Calculated properties

## rhombohedral Au₃C₆LiNa₂ (R32)
DFT (PBEsol) results
me*: 0.29 m_0

## LiAuP2 (C2/m), (010) surface, 11.3 Å film
DFT (PBEsol) results
γ_surf: 0.86 J m-2

## ZrPtSe2Te2 (P3m1), neutral Se vacancy (site 3 of 4), 36-atom cell
optB88-vdW results
N(E) within ~0.4 eV of EF: 0.411 states/eV per atom

## monoclinic P₄W (C2/c), Te(P) center (next to 2 P and 2 W), 1-in-24 replacement
DFT (PBEsol) results
substitution energy E_sub: 2.42 eV